DFT (PBEsol) predicts that Fe₂Mn₅Ni₃ [C2/m, no. 12] (cell parameters taken from Fe₂Pt₅Ni₃) has a largest on-site spin moment of 3.466 μ_B.
DFT (r2SCAN) predicts that TiRh₇ [Fm3̄m, no. 225] (remark: doubtful: the k-mesh, or the interpolation on it, may be too coarse) has a DOS near EF (about ±0.2 eV) of 0.838 states/eV per atom.
DFT (PBEsol) gives BePb₃S₄ [P4̄3m, no. 215] (remark: without LO-TO splitting) a highest-frequency Γ mode without LO–TO splitting of 377 cm⁻¹.
DFT (r2SCAN) gives PdPt4 [C2/m] (+1% uniaxial strain along [010], other dimensions held) a DOS near EF (about ±0.2 eV) of 1.816 states/eV per atom, a strain energy per atom of 1.632 meV/atom and a tension-positive uniaxial stress of 3.132 GPa.
LAK predicts that Ta₂Nb₂CrN₅ [P6̄m2, no. 187] has a net magnetization of 0.1 μ_B/atom.
DFT (r2SCAN) predicts that Li5HF4 [R-3m] (+4.5% biaxial strain in the (0001) plane, other dimensions held) has an electron effective mass of 0.75 m0.
WC gives Mg₂ScVO₆ [R3, no. 146] (remark: doubtful) a hole effective mass (harmonic mean over directions) of 3.304 m0.
rVV10 gives Ti₂Br₅I [Amm2, no. 38] a K0 of 17 GPa.
r2SCAN+SOC predicts that C₄H₂₄F₁₂N₁₂Zr₂ [P1̄, no. 2] (remark: doubtful: the cell may not be fully relaxed) has a calculated band-gap energy of 5.5 eV.
DFT (PBEsol) predicts that MnTaO4 [P2/c] has a volume of 11 Å3/atom.
rev-vdW-DF2 predicts that Sc₂SSe₂ [R3m, no. 160] has a volume of 23 Å3/atom.
PET-OMat-S (machine-learned potential) predicts that CeAs5 [P21/m] (at 3 GPa) has a volume of 22 Å3/atom.